{"formula": "gas-phase dissociative ionization e⁻ + Ru(Me-amd)(CO) → Ru(CO) + Me-amd⁺ (rearranged) + 2 e⁻", "case": "Me-amd: N,N'-dimethylacetamidinato", "xc": "B2GP-PLYP-D3(BJ)//ωB97X-D3(BJ)", "remark": "not checked against measurements", "thermodynamic threshold energy at 0 K [eV]": 11.72}
{"formula": "electron-induced loss of a singly charged bromine cation from gas-phase SnOBr2 leaving neutral SnOBr and 2 free electrons", "xc": "PBE0-D3(BJ)//ωB97X-D3(BJ)", "remark": "not checked against measurements", "thermodynamic threshold energy at 0 K [eV]": 14.05}
{"formula": "Cl-loss channel forming GaClI⁻ in DEA to gaseous GaCl2I", "xc": "CCSD(T)//ωB97X-D3(BJ)", "remark": "not checked against measurements", "thermodynamic threshold energy at 0 K [eV]": 0.92}
{"formula": "gas-phase dissociative ionization e⁻ + SnH(OMe)2 → Sn(OMe)2⁺ (rearranged) + H + 2 e⁻", "xc": "CCSD(T)//ωB97X-D3(BJ)", "remark": "not checked against measurements", "thermodynamic threshold energy at 0 K [eV]": 9.31}